| Formula | Symmetry | Functional | Modulus of elasticity in shear [GPa] | Young's modulus E [GPa] | Poisson's ratio (μ) | D$_{calc}$ [g/cc] | Incompressibility K [GPa] | Universal elastic anisotropy index |
|---|---|---|---|---|---|---|---|---|
| titanium cobalt boride Ti$_{2}$Co$_{6}$B | Fm-3m | r²SCAN | 107 | 278 | 0.30 | 7.89 | 229 | 0.14 |
| Ca$_{3}$InSb$_{2}$N | Immm | r²SCAN+rVV10 | 30.5 | 77.7 | 0.27 | 4.77 | 57.0 | 1.2 |